Simulation summary

r²SCAN run on rhombohedral Na3Au5S4 (space group R-3m, #166), (11-20) facet (remark: perhaps lowered by a distortion) finished: surface energy = 0.4 J/m^2
r²SCAN+rVV10 run on trigonal SnSeS (space group P-3m1, #164), (10-16) facet finished: surface energy = 0.3 J/m^2
r²SCAN run on CsFeAl2F9 (space group C2/c), (001) surface finished: surface energy = 0.6 J/m^2
r²SCAN run on tetragonal ordered Hf0.5Zr0.5Al3 (space group I4/mmm, #139), (001) facet finished: surface energy = 1.7 J/m^2